Computed values

According to GGA-PBE, a sheet of Li2Ga2S3Te (remark: doubtful) has a density of states within about 0.2 eV of the Fermi level of 0.357 states/eV per atom.

According to r²SCAN, Sb$_2$GaPAs$_2$ (No. 71) (pressurized to 2 GPa) has a density of states within about 0.2 eV of the Fermi level of 0.371 states/eV per atom.

According to GGA-PBEsol, SiPb (No. 186) (pressurized to 2 GPa) has a density of states within about 0.2 eV of the Fermi level of 0.078 states/eV per atom.

At the r2SCAN+rVV10 level, Sc$_2$MnS$_4$Cl$_2$ (No. 139) (sheared by +0.75% between the [110] and [001] axes) shows a density of states within about 0.2 eV of the Fermi level of 0.572 states/eV per atom and a largest spin moment on one atom of 3.653 μB.

At the r2SCAN+rVV10 level, Ru (Im-3m) shows a density of states within about 0.2 eV of the Fermi level of 1.776 states/eV per atom and an energy relative to the hcp structure of 659.2 meV/atom.

According to GGA-PBE, WCS (No. 12) (pressurized to 5 GPa) has a density of states within about 0.2 eV of the Fermi level of 0.402 states/eV per atom.

According to r²SCAN, WMoGe$_2$Si$_2$ (No. 38) (+1% isotropic strain within the (001) plane) (remark: doubtful) has a density of states within about 0.2 eV of the Fermi level of 0.100 states/eV per atom.

According to GGA-PBEsol, FeCo$_2$ (No. 160) has a density of states within about 0.2 eV of the Fermi level of 1.005 states/eV per atom, a spin polarisation near the Fermi level of -34.07 % and a largest spin moment on one atom of 2.704 μB.

At the LDA level, CoRhAs (No. 189) (pressurized to 6 GPa) shows a density of states within about 0.2 eV of the Fermi level of 1.230 states/eV per atom, a spin polarisation near the Fermi level of -80.85 % and a largest spin moment on one atom of 0.953 μB.

At the AM05 level, TiTaMo$_4$ (No. 38) shows a density of states within about 0.2 eV of the Fermi level of 0.651 states/eV per atom.

At the GGA-PBEsol level, TiMoS3 (P21/m) (-2.25% biaxial strain in the (001) plane) shows a density of states within about 0.2 eV of the Fermi level of 0.325 states/eV per atom, an energy relative to the unstrained cell of 11.15 meV/atom and a mean in-plane stress, positive in tension of -4.945 GPa.

At the LDA level, Cs$_2$InBiCl$_6$ (No. 123) (sheared by +4.5% between the [110] and [001] axes) (remark: doubtful) shows a density of states within about 0.2 eV of the Fermi level of 0.161 states/eV per atom.

At the WC level, HfTaC (No. 156) (at the lattice parameters of TiTaC) shows a density of states within about 0.2 eV of the Fermi level of 0.771 states/eV per atom and a mean Fermi velocity of 3.406 10⁵ m/s.

According to LDA, a free-standing 2D crystal of YCI (+4.5% in-plane uniaxial strain perpendicular to the shortest lattice vector, other dimensions fixed) has a density of states within about 0.2 eV of the Fermi level of 0.309 states/eV per atom, an energy relative to the unstrained cell of 9.617 meV/atom and a uniaxial stress, positive in tension of 2.998 N/m.

At the GGA-PBE level, H8NbSb (C2/m) shows a density of states within about 0.2 eV of the Fermi level of 0.201 states/eV per atom.

According to LDA, Ag$_2$CuSn (No. 11) (remark: doubtful: the k-mesh, or the interpolation on it, may be too coarse) has a density of states within about 0.2 eV of the Fermi level of 0.260 states/eV per atom.

At the GGA-PBE level, Heusler MnRu$_2$Si (remark: not the ground state) shows a density of states within about 0.2 eV of the Fermi level of 0.573 states/eV per atom, a mean Fermi velocity of 3.017 10⁵ m/s, a spin polarisation near the Fermi level of 95.16 % and a largest spin moment on one atom of 2.841 μB.

At the WC level, Fe$_2$PtPd (No. 65) shows a density of states within about 0.2 eV of the Fermi level of 0.638 states/eV per atom, a mean Fermi velocity of 4.456 10⁵ m/s, a spin polarisation near the Fermi level of -45.24 % and a largest spin moment on one atom of 2.932 μB.

At the GGA-PBEsol level, Mg4Ni3 (C2/m) shows a density of states within about 0.2 eV of the Fermi level of 0.616 states/eV per atom.

At the GGA-PBE level, InGaNAs (No. 160) (sheared by +3% between the [0001] and [1$\bar{1}$00] axes) (remark: doubtful: the k-mesh, or the interpolation on it, may be too coarse) shows a density of states within about 0.2 eV of the Fermi level of 0.109 states/eV per atom.

At the GGA-PBEsol level, RuNiAl$_2$ (No. 123) shows a density of states within about 0.2 eV of the Fermi level of 0.243 states/eV per atom and a mean Fermi velocity of 6.026 10⁵ m/s.

According to GGA-PBE, ErVO$_4$ (No. 119) (remark: doubtful) has a density of states within about 0.2 eV of the Fermi level of 0.942 states/eV per atom.

According to LDA, HfTiSi$_2$ (No. 11) (-1.6% isotropic strain within the (001) plane) has a density of states within about 0.2 eV of the Fermi level of 0.279 states/eV per atom.

At the optB88-vdW level, bct Sn (No. 139) (initial space group: Immm) shows a density of states within about 0.2 eV of the Fermi level of 0.536 states/eV per atom and a mean Fermi velocity of 15.08 10⁵ m/s.